Computed values

compound  space group  functional  heat of formation [eV per atom]
CsKO  P4/nmm, tetragonal  HSE  -0.76
Al2GaInN3Sb  Pm, monoclinic  PET-MAD-S 1.6 (machine-learned potential)  -0.48